Simulation summary

DFT-LDA run on orthorhombic RuB2 finished: electronic DOS in a window of about ±0.2 eV centered on the Fermi energy = 0.218 states/eV per atom
GGA-PBEsol run on Fe9PtSn2 in Cmmm, +2.4% uniaxial strain along [100] finished: atomic volume = 13.0 Å^3/atom
LAK run on VMo2S3Se3 in No. 156, on the lattice of NbMo2S3Se3 finished: total magnetic moment per atom = 0.10 μB/atom
GGA-PBEsol run on Pb2ZrTiO6 in P4mm finished: atomic volume = 13.4 Å^3/atom
LDA+U run on Ti2N2O in No. 36, +2% uniaxial strain along [100], other dimensions held (remark: doubtful) finished: mh* (harmonic average over directions) = 2.137 m₀
GGA-PBEsol run on PtCd3Se3Te in No. 123 finished: density = 8.517 g/cc, average distance from each atom to its closest neighbor = 2.780 Å, lattice parameter a = 5.608 Å, unit-cell parameter c = 5.560 Å, ⟨dNN⟩ (Cd site, 6-fold coordination) = 2.796 Å
GGA-PBE run on W2MoO9 in Cmmm (remark: doubtful: the gap is so narrow that the bands may be inverted) finished: CBM effective mass = 0.23 m₀
GGA-PBE run on Pb4Sn3Te7 in No. 12 finished: atomic volume = 34.3 Å^3/atom
rSCAN run on TaNbAsSb in No. 44, at 7.5 GPa finished: electronic DOS in a window of about ±0.2 eV centered on the Fermi energy = 0.195 states/eV per atom
r2SCAN+rVV10 run on AlB5N4Sb2 in No. 156 finished: electronic DOS in a window of about ±0.4 eV centered on the Fermi energy = 0.350 states/eV per atom
MEAM (force field) run on MgAl3 in No. 65, +3% biaxial strain in the (001) plane, other dimensions held (remark: without LO-TO splitting) finished: ω_max(Γ) = 299 cm^-1
PET-OMat-S (machine-learned potential) run on MnO in No. 166, -3% biaxial strain in the (0001) plane, other dimensions held (remark: doubtful) finished: strain energy = 23.00 meV/atom, average in-plane stress (tensile positive) = -11.54 GPa